Calculated properties

compound; space group; case; functional; remark; result
CaSc2Pd2; P4/mbm; neutral Ca vacancy, 30-atom cell; r2SCAN; -; "average outward movement of the atoms coordinating the defect site -0.052 Å; greatest distance moved by any host atom 0.280 Å"
La3ScZn4(110) surface; P4/mmm; 9.8 Å film; HSE03; -; density of states within about 0.2 eV of the Fermi energy 1.002 states/eV per atom
α-germanium(II) telluride; R3m; Au_Ge, 1 in 16; r2SCAN; doubtful; substitutional energy 0.46 eV
Nb2GaC MAX phase; P63/mmc; -; N12; -; density of states within about 0.4 eV of the Fermi energy 0.410 states/eV per atom
ZrSnS3Se; Cm; sheet, 1 layer; rVV10; doubtful: the smearing may have much effect on the result; electron affinity χ 6.33 eV
La3Cu4Zn7; C2/m; neutral Vac_Cu (9-fold site), 28-atom cell; r2SCAN; -; density of states within about 0.4 eV of the Fermi energy 0.559 states/eV per atom
UAuSn; P63/mmc; (11-20) surface, 5.0 Å film; r2SCAN; -; E_vac − E_F 4.04 eV
In8N3P2As3; Pm; neutral Vac_N (site 2 of 3), 32-atom cell; r2SCAN; -; "average outward movement of the atoms coordinating the defect site 0.093 Å; greatest distance moved by any host atom 0.668 Å"